When Sc4HgS2 (130) (Cmcm) is calculated with r2SCAN+rVV10, the surface energy γ is 1.11 J/m².
We ran DFT-r2SCAN on FeVTe2 (01-11) (P-3m1) and found that its WF is 4.59 eV.
We ran DFT-r2SCAN on SnBi (100) (I-4m2) and found that its CO adsorption energy (r2SCAN) is -0.04 eV.
When PbCu16Cd7Si8S32 (Cm) is calculated with DFT-HSE06, the atomic volume is 19.7 Å^3/atom.